Computed values

- gamma′-Co₃Ti: DFT-r2SCAN rigidity modulus 65 GPa, Young's modulus 177 GPa
- Ti2Nb5Mo4 (C2/m): DFT-r2SCAN rigidity modulus 35 GPa, Young's modulus 97 GPa
- MnO₄Sc₂ (Fd3̄m): r²SCAN+U rigidity modulus 68 GPa, Young's modulus 179 GPa
- Sc4GeS2 (Cmcm): r²SCAN+rVV10 rigidity modulus 53 GPa, Young's modulus 135 GPa
- OSc₂Y₂ (P4/mmm): DFT-r2SCAN rigidity modulus 46 GPa, Young's modulus 113 GPa
- BaCuDyTe₃ (Cmcm): DFT-r2SCAN rigidity modulus 19 GPa, Young's modulus 49 GPa
- Hf₃N₄U (R3̄m): DFT-r2SCAN rigidity modulus 157 GPa, Young's modulus 390 GPa
- high-temperature V3O5 (C2/c): DFT-r2SCAN rigidity modulus 85 GPa, Young's modulus 226 GPa